Calculated properties

DFT (PBEsol) run on InGaPSb in Pmm2, -1.2% biaxial strain in the (100) plane finished: lattice parameter along the a axis = 4.220 Å, lattice parameter b = 4.202 Å, lattice parameter c = 5.958 Å, ρ_calc = 5.300 g cm⁻³, average nearest-neighbour interatomic distance = 2.507 Å, shortest Sb–neighbor distance in the first coordination shell = 2.598 Å
DFT-LDA run on gallium aluminum phosphide GaAl2P3 in No. 156, biaxial ε∥ = -2.4%, (0001) plane finished: lattice parameter along the a axis = 3.741 Å, lattice parameter c = 9.514 Å, ρ_calc = 3.119 g cm⁻³, average nearest-neighbour interatomic distance = 2.314 Å, shortest Al–neighbor distance in the first coordination shell = 2.314 Å, longest Al bond length in the first coordination shell = 2.349 Å
PBE+D3(BJ) run on Ga4SeS3 in No. 156, uniaxial strain ∥ [1-100]: -2.4% finished: lattice parameter along the a axis = 3.590 Å, lattice parameter c = 15.65 Å, ρ_calc = 4.253 g cm⁻³, average nearest-neighbour interatomic distance = 2.370 Å, shortest Se–neighbor distance in the first coordination shell = 2.433 Å, longest Se bond length in the first coordination shell = 2.443 Å
DFT (r2SCAN) run on titanium vanadium tantalum carbide Ti2VTa2C5 in No. 166, biaxial ε∥ = +1.5%, (0001) plane finished: lattice parameter along the a axis = 3.129 Å, lattice parameter c = 37.23 Å, ρ_calc = 8.975 g cm⁻³, average nearest-neighbour interatomic distance = 2.182 Å, shortest C–neighbor distance in the first coordination shell = 2.144 Å, longest C bond length in the first coordination shell = 2.225 Å
DFT (PBEsol) run on Sn5SSe4 in No. 166, biaxial ε∥ = -0.5%, (0001) plane finished: lattice parameter along the a axis = 4.157 Å, lattice parameter c = 51.40 Å, ρ_calc = 6.097 g cm⁻³, average nearest-neighbour interatomic distance = 2.941 Å, shortest Sn–neighbor distance in the first coordination shell = 2.884 Å, longest Sn bond length in the first coordination shell = 2.967 Å
DFT (PBE) run on ZnTe in F-43m, at 4 GPa finished: lattice parameter along the a axis = 6.024 Å, ρ_calc = 5.863 g cm⁻³, average nearest-neighbour interatomic distance = 2.609 Å, shortest Zn–neighbor distance in the first coordination shell = 2.609 Å, longest Zn bond length in the first coordination shell = 2.609 Å, volume strain εV = -7.387 % [experiment: ZnTe (F-43m) at ambient pressure: density = 5.72 g/cm³; ZnTe (cubic, F-43m) at ambient pressure: a = 6.103 Å]
DFT (PBE) run on magnesium zinc fluoride MgZnF4 in No. 113, biaxial ε∥ = +1%, (001) plane finished: lattice parameter along the a axis = 4.791 Å, lattice parameter c = 6.225 Å, ρ_calc = 3.851 g cm⁻³, average nearest-neighbour interatomic distance = 2.027 Å, shortest F–neighbor distance in the first coordination shell = 2.018 Å, longest F bond length in the first coordination shell = 2.078 Å
DFT (PBEsol) run on manganese cobalt oxide Mn2CoO3 in No. 71, biaxial ε∥ = -1.6%, (001) plane finished: lattice parameter along the a axis = 2.990 Å, lattice parameter b = 4.221 Å, lattice parameter c = 9.103 Å, ρ_calc = 6.269 g cm⁻³, average nearest-neighbour interatomic distance = 2.106 Å, shortest Mn–neighbor distance in the first coordination shell = 2.101 Å
DFT (PBEsol) run on CaLaPd4Ge4 in C2/m finished: lattice parameter along the a axis = 10.93 Å, lattice parameter b = 4.336 Å, lattice parameter c = 8.647 Å, ρ_calc = 7.909 g cm⁻³, average nearest-neighbour interatomic distance = 2.620 Å, angle β between the conventional lattice vectors a and c = 113.5 °
DFT (r2SCAN) run on cubic perovskite YAlO3, at p = 5 GPa finished: lattice parameter along the a axis = 3.655 Å, ρ_calc = 5.574 g cm⁻³, average nearest-neighbour interatomic distance = 1.979 Å, shortest Y–neighbor distance in the first coordination shell = 2.584 Å, longest Y bond length in the first coordination shell = 2.584 Å, volume strain εV = -2.109 % [experiment: YAlO3 (orthorhombic perovskite, Pnma) at ambient pressure: density = 5.35 g/cm³]
DFT (r2SCAN) run on Li2GeMoO6 in No. 148, at p = 2 GPa finished: lattice parameter along the a axis = 4.990 Å, lattice parameter c = 13.04 Å, ρ_calc = 4.935 g cm⁻³, average nearest-neighbour interatomic distance = 1.897 Å, shortest Mo–neighbor distance in the first coordination shell = 1.908 Å, longest Mo bond length in the first coordination shell = 1.908 Å
DFT (r2SCAN) run on GeSi2N4 in No. 160 finished: lattice parameter along the a axis = 5.573 Å, lattice parameter c = 13.72 Å, ρ_calc = 4.988 g cm⁻³, average nearest-neighbour interatomic distance = 1.843 Å, shortest N–neighbor distance in the first coordination shell = 1.791 Å, longest N bond length in the first coordination shell = 1.967 Å